Sc$_6$InYN$_8$ (R3m, no. 160) / r2SCAN / lowest optical-branch frequency at the BZ center (negative for an imaginary mode): 73.11 cm-1 / mean κ$_{lat}$ (T = 300 K): 12.47 W/m-K / phonon thermal conductivity κ$_{ph}$ in the plane normal to c at room temperature: 14.09 W/m-K / κ$_L$,c(300 K): 9.224 W/m-K / direction-averaged lattice contribution to the thermal conductivity at room temperature with every element isotopically pure: 12.47 W/m-K
distrontium silicate (P2$_1$/m, no. 11) / r2SCAN / lowest optical-branch frequency at the BZ center (negative for an imaginary mode): 16.07 cm-1 / mean high-frequency relative permittivity: 2.934 / directionally averaged long-wavelength refractive index: 1.713 [experiment: Sr2SiO4 (monoclinic, P21/c): refractive index 1.728 (at 589 nm, least principal value)]